r²SCAN+rVV10 run on LiVMoO₆ in No. 146 finished: bulk modulus B0 = 85 GPa
r2SCAN meta-GGA run on TiMoC2 in P63/mmc finished: bulk modulus B0 = 317 GPa
DFT (PBEsol) run on Sc2HfTiN4 in R-3m finished: bulk modulus B0 = 247 GPa
r²SCAN+rVV10 run on Sc2HfS5 in C2/m finished: bulk modulus B0 = 55 GPa
r²SCAN+U run on CaMn2O3 in P-3m1 finished: bulk modulus B0 = 144 GPa
r²SCAN+rVV10 run on ordered In₀.₂₅Ga₀.₇₅S in No. 64 finished: bulk modulus B0 = 34 GPa
r2SCAN meta-GGA run on AgAlTe₃ in No. 62 finished: bulk modulus B0 = 30 GPa
r²SCAN+rVV10 run on Cs₃AlSb₂ in No. 14 finished: bulk modulus B0 = 13 GPa
r2SCAN meta-GGA run on Cu₂CdGeTe₂S₂ in No. 5 finished: bulk modulus B0 = 62 GPa
r²SCAN+rVV10 run on LiLa₃Y₃Al₃Se₁₄ in No. 1 finished: bulk modulus B0 = 58 GPa
r2SCAN meta-GGA run on TaNb₂VIr₄Ge₄ in No. 6 finished: bulk modulus B0 = 230 GPa
r2SCAN meta-GGA run on Lu₂Ta₃N₄ in No. 194 finished: bulk modulus B0 = 258 GPa
DFT (PBEsol) run on Ta₃CN in No. 160 finished: bulk modulus B0 = 302 GPa
r²SCAN+rVV10 run on Ge₂Te₃ in No. 1 finished: bulk modulus B0 = 12 GPa
r2SCAN meta-GGA run on Ti₆Ru₆AsP₅ in No. 189 finished: bulk modulus B0 = 230 GPa
r2SCAN meta-GGA run on Co4Mn19Se14 in P-4m2 finished: bulk modulus B0 = 60 GPa
r²SCAN+U run on La₂FeRhO₆ in No. 14 finished: bulk modulus B0 = 182 GPa
r²SCAN+rVV10 run on MgVS₂ in No. 123 finished: bulk modulus B0 = 90 GPa
r2SCAN meta-GGA run on Cs₃InSb₂ in No. 12 finished: bulk modulus B0 = 10 GPa
r2SCAN meta-GGA run on IrP₂ in No. 15 finished: bulk modulus B0 = 208 GPa
r²SCAN+rVV10 run on RhB in F-43m finished: bulk modulus B0 = 202 GPa
r2SCAN meta-GGA run on Sc3Ru3GeSi2 in P-62m finished: bulk modulus B0 = 165 GPa
DFT (PBEsol) run on B2 ScPt finished: bulk modulus B0 = 152 GPa
r²SCAN+U run on Cu2MgO4 in I41/amd, no spin finished: bulk modulus B0 = 84 GPa
r2SCAN meta-GGA run on Tc₇C in No. 148 finished: bulk modulus B0 = 320 GPa
DFT (PBEsol) run on Ti₂GaC in No. 166 finished: bulk modulus B0 = 148 GPa
r²SCAN+rVV10 run on CuSbTe in No. 12 finished: bulk modulus B0 = 26 GPa
r²SCAN+rVV10 run on B8AsP in R3m finished: bulk modulus B0 = 185 GPa
r²SCAN+U run on AlCr₁₂Rh₇O₄₈ in No. 146 finished: bulk modulus B0 = 33 GPa
r²SCAN+rVV10 run on Rb₇Th₂PSe₁₀ in No. 8 finished: bulk modulus B0 = 22 GPa
r2SCAN meta-GGA run on Au₃InO₆ in No. 148 finished: bulk modulus B0 = 167 GPa
r²SCAN+U run on HfVO4 in C2/m finished: bulk modulus B0 = 152 GPa